monoclinic Cd3ZnS2TeSe (Pm, #6), 1:1 superlattice | DFT (PBE) | density: 5.029 g/cm³ | mean distance to the nearest neighbour: 2.520 Å | lattice constant a: 7.410 Å | lattice constant b: 4.293 Å | lattice constant c: 7.427 Å | β of the conventional cell: 109.8 °